crystal & symmetry & system & method & remark & result \\
\hline
m-HfO2 & - & complex of Sn substituting for Hf and N substituting for O (Sn_Hf–N_O), charge 0, spin 1/2, on the O site with 3 Hf at a mean 2.08 Å, about C1 symmetry & r²SCAN on HSE06 geometries & this charge is never the stable one & net unpaired spin on all hafnium atoms combined -0.01 electrons; net unpaired spin on all nitrogen atoms combined 0.87 electrons; net unpaired spin on all oxygen atoms combined 0.15 electrons; net unpaired spin on all tin atoms combined 0.00 electrons \\
hafnon (HfO4Si) & - & Mn substituting for Hf (Mn_Hf), charge -1, spin 2, about C2v symmetry & DD-PBE0 on HSE06 geometries & - & net unpaired spin on all hafnium atoms combined 0.01 electrons; net unpaired spin on all manganese atoms combined 3.83 electrons; net unpaired spin on all oxygen atoms combined 0.15 electrons; net unpaired spin on all silicon atoms combined 0.01 electrons \\
beta-Si3N4 & P63/m & Hf on Si's site next to a vacancy of N, charge -2, spin 1/2, on the N site with 3 Si at a mean 1.74 Å, about Cs symmetry & HSE06 & - & net unpaired spin on all hafnium atoms combined 0.46 electrons; net unpaired spin on all nitrogen atoms combined 0.24 electrons; net unpaired spin on all silicon atoms combined 0.30 electrons \\
alpha-quartz O2Si & P3_221 & complex of Zr substituting for Si and Hf substituting for Si (Zr_Si–Hf_Si), charge -1, spin 1/2, about C1 symmetry & HSE06 & a lower, rearranged state exists & net unpaired spin on all hafnium atoms combined 0.22 electrons; net unpaired spin on all oxygen atoms combined 0.32 electrons; net unpaired spin on all silicon atoms combined 0.01 electrons; net unpaired spin on all zirconium atoms combined 0.45 electrons \\